Computed values

Q: What does r2SCAN meta-GGA give for GeSi4Sn3 (space group Cm, No. 8)?
A: The formation energy is 0.1 eV per atom.

Q: What does PET-MAD-S 1.6 (machine-learned potential) give for BaO6SrZr2 (space group P4/mmm, No. 123) (+4.5% [001]/[100] shear strain)?
A: The E_strain is 7.214 meV/atom and the shear stress component is 3.550 GPa.

Q: What does DFT (PBE) give for Ba2O6SnTi (space group P4/mmm, No. 123) (biaxial ε_∥ = -3%, (001) plane)?
A: The volume is 13 A^3/atom.

Q: What does PBE+D3(BJ) give for GeSiN2 (space group R3m) (+2% biaxial strain in the (0001) plane)?
A: The lattice constant a is 3.004 Å, the length of lattice vector c is 21.01 Å, the ρ is 3.906 g cm⁻³, the mean nearest-neighbor separation is 1.833 Å, the distance from germanium to the closest atom in its first coordination shell is 2.032 Å and the largest Ge–ligand distance in the first coordination shell is 2.032 Å.